According to LDA, FeGe₂ [P4₂/mnm] has a theoretical highest occupied to lowest unoccupied eigenvalue gap of 0.000 eV. According to PBEsol, ruthenium substituting for iron in FeAgF₄ [Cmcm] (1 out of 6) (remark: not the ground state) has a theoretical highest occupied to lowest unoccupied eigenvalue gap of 0.000 eV. According to MN15, HgCuF₅ [P1̄] has a theoretical highest occupied to lowest unoccupied eigenvalue gap of 3.618 eV and a maximum atom-resolved spin moment of 1.108 μB. At the WC level, Ta substituting for Hf (site 2 of 2) in a sheet of Hf3Ti2Se10 (1 in 6) shows a theoretical highest occupied to lowest unoccupied eigenvalue gap of 0.000 eV. At the HISS level, As substituting for Sb (site 1 of 5) in In2Ga4PSb5 [P3m1] (1 in 20) shows a theoretical highest occupied to lowest unoccupied eigenvalue gap of 0.000 eV. According to r2SCAN+rVV10, a neutral antimony interstitial in In₇P₆Sb [P1] (cell size N_atoms = 28) has a theoretical highest occupied to lowest unoccupied eigenvalue gap of 0.000 eV. At the PBEsol level, VInBaF₆ [P3m1] shows a theoretical highest occupied to lowest unoccupied eigenvalue gap of 0.083 eV. According to vdW-DF-cx, iron substituting for silicon in Ba₃SiO₅ [I4/mcm] (1 out of 4) has a theoretical highest occupied to lowest unoccupied eigenvalue gap of 0.000 eV.